Computed values

* BaCdSn in P63mc: WC lowest zone-center optical phonon frequency (negative if imaginary) 58.75 cm^-1
* BaGa in R-3m, +1.5% [11-20] uniaxial strain: PBEsol lowest zone-center optical phonon frequency (negative if imaginary) 35.91 cm^-1